Calculations on Mg on Mo's site in free-standing monolayer 2H-MoS2 with r2SCAN+rVV10 (remark: such values missed their lab check) yield a transition level above valence band (+1/0) of -0.03 eV, a transition level below conduction band (+1/0) of 1.80 eV, a transition level relative to the vacuum level (+1/0) of -6.19 eV, a transition level above valence band (0/-1) of 0.93 eV, a transition level below conduction band (0/-1) of 0.84 eV and a transition level relative to the vacuum level (0/-1) of -5.23 eV.

With r2SCAN, we obtain for ZrO<sub>2</sub> (polar orthorhombic Pca2₁) doped with Pb on 9.38% of the cation sublattice and charge-balanced by vacancies on 4.69% of O sites (fully relaxed, single Zr<sub>29</sub>Pb<sub>3</sub>O<sub>61</sub> SQS) a mean static permittivity (at fixed strain) of 28.9, a static permittivity along the long axis a (at fixed strain) of 24.0, a static permittivity along b (at fixed strain) of 27.8 and a static permittivity along the polar axis c (at fixed strain) of 35.0.

Calculations on the reaction O-[C4H12NSi]* + Ru(EtCp)2 → O-Ru(EtCp)* + [C4H12NSi]EtCp (Ru(EtCp)2 = bis(ethylcyclopentadienyl)ruthenium) at a full inhibitor layer of bis(dimethylamino)dimethylsilane (bound by SiMe2(NMe2)2 + H* → SiC4H12N* + C2H7N; 2.0 per nm²), less one molecule per cell, on β-Si3N4(0001) with 6.0 OH and 6.0 NH per nm² (1.50 nm² cell, gas at 10 Pa) with transition-state theory on HSE06-D3(BJ)//r2SCAN+rVV10 (remark: not checked against measurements; from a constrained structure, not a true saddle; the final products' energy is unknown; the slab has a lower form; with estimated vibrations) yield a log10 of the net rate per site in s⁻¹, ignoring competing reactions (150 °C) of -63.3, a log10 of the net rate per site in s⁻¹, ignoring competing reactions (250 °C) of -51.4 and a log10 of the net rate per site in s⁻¹, ignoring competing reactions (350 °C) of -43.4.

Calculations on gaseous TeMe2 (name: dimethyltellurium) with ωB97M-V//ωB97X-D3(BJ) (remark: not checked against measurements; the ion is at best metastable) yield an adiabatic electron affinity of -0.52 eV and an anion vertical detachment energy of 0.38 eV.

Calculations on Hf/1T-PtS<sub>2</sub> monolayer with one upper-face S monovacancy (one Hf atom, no substrate) with rev-vdW-DF2 on r2SCAN+rVV10 geometries (remark: not checked against measurements; a trap on the path costs more to leave; from below, a trap on the path costs more to leave; assumes that the spin changes freely) yield a barrier to pass through the sheet from where it lands (from above) of 2.54 eV and a barrier to pass through the sheet from where it lands (from below) of 0.17 eV.

With PBEsol, we obtain for a 3-atom tungsten cluster adsorbed on the hydrogen-passivated Si<sub>0.5</sub>Ge<sub>0.5</sub>(100)-(2×1) surface (one H on every dimer atom) (energetically lowest form found, including reactive binding to the surface) (remark: the same calculation in r2SCAN+rVV10 missed its lab check; an atom lies within the surface; it reacts with the surface, and a lower structure may well be missing) a binding energy per atom against isolated adatoms (positive if bound) of 1.44 eV, an energy per atom relative to the bulk metal of 2.24 eV and a binding energy per atom against free atoms (positive if bound) of 6.90 eV.

With optB88-vdW on rev-vdW-DF2 geometries, we obtain for an ordered monolayer of the sulfonic acid C12H26O3S (R-SO3H → RSO3* + H*, R = dodecyl, H* on a surface anion) on adsorbate-free anatase TiO<sub>2</sub>(101) (remark: this kind of calculation missed its lab check) a packing density with the lowest energy per molecule (out of 2.58, 3.45 and 5.17) of 2.58 molecules/nm².

With ωB97M-V//ωB97X-D3(BJ), we obtain for gaseous BrF2 (name: bromine difluoride) a Br 4p share of the extra electron's orbital in the relaxed anion of 71 %, a F 2p share of the extra electron's orbital in the relaxed anion of 29 % and a root-mean-square radius of the extra electron's orbital in the relaxed anion of 1.5 Å.

Calculations on slip by [001] on (110) in nickel monoaluminide (NiAl) [Pm-3m, cubic] (compressed by 3% perpendicular to the plane, with the work term for that constant stress included) with RPBE on r2SCAN geometries (remark: not checked against measurements) yield a unstable stacking fault energy (relaxed only along the normal) of 1539 mJ/m².

Calculations on Mo substituting for Si at the coincidence interface of tetragonal MoSi2(110) with N-terminated wurtzite AlN(000-1) (one antisite atom per 0.71 nm², 4:9 coincidence of surface cells, 0.1° rotation, AlN strained by -2.8% and -3.1%) with r2SCAN (remark: not checked against measurements; an idealized interface, with no sites tried inside the AlN) yield a segregation energy from a substitutional site in bulk MoSi2 (negative if bound) (most stable site) of -3.65 eV.

With r2SCAN, we obtain for the 24 Ga atoms in amorphous InGaZnO4 of low density (4.75 g/cm³) (defect-free, quenched sample 3) (remark: not checked against measurements; a learned potential made the glass) a standard deviation over atoms of the initial-state Ga 1s shift of 0.23 eV, a lowest initial-state Ga 1s binding-energy shift (relative to their mean) of -0.38 eV and a highest initial-state Ga 1s binding-energy shift (relative to their mean) of 0.45 eV.

With rev-vdW-DF2, we obtain for the NiSi(010) slab with one Al atom substituted at the Ni site 1.6 Å below its Ni/Si-terminated surface (lattice constants ordered b < a < c) (remark: this method missed its lab check on pure metals; metastable, as a structure with a displaced host atom lies lower) a substitution energy (Al taken from solid Al, Ni returned to ferromagnetic solid Ni) of 1.49 eV and a segregation energy (from the like site 5.0 Å deep, negative if this site is favored) of -0.49 eV.